DFT results

In-Ga-Zn oxide (amorphous, 3:1:1 metal atomic ratio), In atom (bonded to 6 O; 3.71 Å from the defect) at an O vacancy holding one H (charge +1; as H on metal; the missing O was bonded to 4 In; nearest metals In at 2.1 Å, In at 2.2 Å, In at 2.6 Å, In at 2.6 Å and In at 3.7 Å); r2SCAN (remark: not checked against measurements; a learned potential made the glass; without the cell's charged background, about 0.2 eV higher per unit of positive charge; with the core hole its sign may differ); initial-state In 1s core-level binding energy shift relative to the In average in the defect-free film 0.13 eV; initial-state In 1s core-level binding energy shift relative to the same atom in the defect-free structure -0.01 eV
amorphous In-Ga-Zn oxide (In:Ga:Zn = 2:3:1), In atom (bonded to 5 O; 3.97 Å from the defect) at an O vacancy holding one H (charge -1; as H on metal; the missing O was bonded to 2 In, 1 Ga and 1 Zn; nearest metals In at 1.7 Å, Zn at 2.2 Å, Ga at 2.3 Å, In at 3.1 Å and Ga at 3.4 Å); r2SCAN (remark: not checked against measurements; a learned potential made the glass; it may ionize in a larger cell; metals trap two of the electrons, and in HSE06 such forms are almost never as stable as charge +1; without the cell's charged background, about 0.2 eV higher per unit of positive charge; with the core hole its sign may differ); initial-state In 1s core-level binding energy shift relative to the In average in the defect-free film 0.22 eV; initial-state In 1s core-level binding energy shift relative to the same atom in the defect-free structure 0.29 eV
In-Ga-Zn oxide (amorphous, 4:1:1 metal atomic ratio), In atom (bonded to 6 O; 3.63 Å from the defect) at an O vacancy (charge 0; the missing O was bonded to 4 In; nearest metals In at 1.6 Å, In at 1.9 Å, In at 2.0 Å, In at 2.7 Å and In at 3.6 Å); r2SCAN (remark: not checked against measurements; a learned potential made the glass; with the core hole its sign may differ); initial-state In 1s core-level binding energy shift relative to the In average in the defect-free film 0.46 eV; initial-state In 1s core-level binding energy shift relative to the same atom in the defect-free structure 0.10 eV
amorphous In-Zn oxide (In:Zn = 5:1), In atom (bonded to 5 O; 3.88 Å from the defect) at an O vacancy holding one H (charge +1; as H on metal; the missing O was bonded to 2 In and 1 Zn; nearest metals Zn at 1.9 Å, In at 2.2 Å, In at 2.6 Å, Zn at 2.7 Å and In at 3.3 Å); r2SCAN (remark: not checked against measurements; a learned potential made the glass; includes a lasting rearrangement of the glass; without the cell's charged background, about 0.2 eV higher per unit of positive charge; with the core hole its sign may differ); initial-state In 1s core-level binding energy shift relative to the In average in the defect-free film -0.10 eV; initial-state In 1s core-level binding energy shift relative to the same atom in the defect-free structure 0.03 eV
In-Ga-Zn oxide (amorphous, 5:1:3 metal atomic ratio), In atom (neighbours O at 2.14, 2.21, 2.21, 2.22, 2.22 and 2.46 Å; nearest metal Zn at 3.05 Å), defect-free, quenched sample 5; r2SCAN (remark: not checked against measurements; a learned potential made the glass); initial-state In 1s core-level binding energy shift relative to the In average in the defect-free film 0.19 eV
In-Ga-Zn oxide (amorphous, 5:1:6 metal atomic ratio), In atom (bonded to 5 O; 3.60 Å from the defect) at interstitial H (charge -1; as a hydroxyl; nearest metals Zn at 2.5 Å, Zn at 2.6 Å, Ga at 2.6 Å, Zn at 2.7 Å and Zn at 3.0 Å); r2SCAN (remark: not checked against measurements; a learned potential made the glass; it may ionize in a larger cell; metals trap two of the electrons, and in HSE06 such forms are almost never as stable as charge +1; includes a lasting rearrangement of the glass; without the cell's charged background, about 0.2 eV higher per unit of positive charge; with the core hole its sign may differ); initial-state In 1s core-level binding energy shift relative to the In average in the defect-free film -0.18 eV; initial-state In 1s core-level binding energy shift relative to the same atom in the defect-free structure 0.03 eV
amorphous indium-gallium oxide (2:1 In:Ga), In atom (bonded to 6 O; 4.00 Å from the defect) at an O vacancy holding two H (charge 0; as two H on metals; the missing O was bonded to 4 In; nearest metals In at 2.2 Å, In at 2.2 Å, In at 2.3 Å, In at 2.4 Å and Ga at 3.7 Å); r2SCAN (remark: not checked against measurements; a learned potential made the glass; with the core hole its sign may differ); initial-state In 1s core-level binding energy shift relative to the In average in the defect-free film -0.08 eV; initial-state In 1s core-level binding energy shift relative to the same atom in the defect-free structure -0.02 eV
amorphous indium-zinc oxide (1:1 In:Zn), In atom (bonded to 5 O; to 6 O without the defect; 3.23 Å from the defect) at interstitial H (charge +1; as a hydroxyl; nearest metals In at 2.6 Å, In at 2.7 Å, In at 2.8 Å, Zn at 3.0 Å and In at 3.1 Å); r2SCAN (remark: not checked against measurements; a learned potential made the glass; without the cell's charged background, about 0.2 eV higher per unit of positive charge; with the core hole its sign may differ); initial-state In 1s core-level binding energy shift relative to the In average in the defect-free film 0.24 eV; initial-state In 1s core-level binding energy shift relative to the same atom in the defect-free structure 0.22 eV
InGaZnO$_4$ in the amorphous state, In atom (bonded to 6 O; 2.49 Å from the defect) at interstitial H (charge +1; as a hydroxyl; nearest metals Ga at 2.3 Å, In at 2.5 Å, Zn at 2.5 Å, In at 2.8 Å and In at 3.4 Å); r2SCAN (remark: not checked against measurements; a learned potential made the glass; includes a lasting rearrangement of the glass; without the cell's charged background, about 0.2 eV higher per unit of positive charge; with the core hole its sign may differ); initial-state In 1s core-level binding energy shift relative to the In average in the defect-free film -0.32 eV; initial-state In 1s core-level binding energy shift relative to the same atom in the defect-free structure -0.21 eV
amorphous indium-zinc oxide (2:1 In:Zn), In atom (neighbours O at 2.05, 2.16, 2.16, 2.19 and 2.25 Å; nearest metal In at 3.02 Å; 2.42 Å from the defect) at an O vacancy (charge +2; the missing O was bonded to 2 In and 2 Zn; nearest metals Zn at 2.0 Å, In at 2.2 Å, Zn at 2.3 Å, In at 2.4 Å and In at 3.6 Å); r2SCAN (remark: not checked against measurements; a learned potential made the glass; includes a lasting rearrangement of the glass; without the cell's charged background, about 0.2 eV higher per unit of positive charge; with the core hole its sign may differ); initial-state In 1s core-level binding energy shift relative to the In average in the defect-free film 0.46 eV; initial-state In 1s core-level binding energy shift relative to the same atom in the defect-free structure 0.39 eV
amorphous indium-gallium oxide (1:5 In:Ga), In atom (bonded to 6 O; 3.98 Å from the defect) at an O vacancy holding two H (charge +2; as one H on metal and a hydroxyl; the missing O was bonded to 1 In and 2 Ga; nearest metals Ga at 1.8 Å, Ga at 1.9 Å, In at 2.5 Å, Ga at 3.2 Å and Ga at 3.6 Å); r2SCAN (remark: not checked against measurements; a learned potential made the glass; without the cell's charged background, about 0.2 eV higher per unit of positive charge; with the core hole its sign may differ); initial-state In 1s core-level binding energy shift relative to the In average in the defect-free film 0.39 eV; initial-state In 1s core-level binding energy shift relative to the same atom in the defect-free structure 0.22 eV
In-Ga-Zn oxide (amorphous, 3:2:1 metal atomic ratio), In atom (bonded to 6 O; 3.95 Å from the defect) at an O vacancy holding one H (charge +1; as H on metal; the missing O was bonded to 1 In, 1 Ga and 1 Zn; nearest metals Ga at 1.8 Å, In at 2.1 Å, Zn at 2.3 Å, Ga at 3.1 Å and In at 3.7 Å); r2SCAN (remark: not checked against measurements; a learned potential made the glass; without the cell's charged background, about 0.2 eV higher per unit of positive charge; with the core hole its sign may differ); initial-state In 1s core-level binding energy shift relative to the In average in the defect-free film -0.16 eV; initial-state In 1s core-level binding energy shift relative to the same atom in the defect-free structure 0.01 eV